| Crystal | Space group | Theory | Lowest zone-center optical phonon frequency (negative if imaginary) [cm⁻¹] |
|---|---|---|---|
| tetragonal Ti₅Zn₂Al | I4/mmm, tetragonal | GGA-PBEsol | 149.4 |
| orthorhombic BaMgY₂O₅ | Immm, orthorhombic | SevenNet-0 (machine-learned potential) | 54.24 |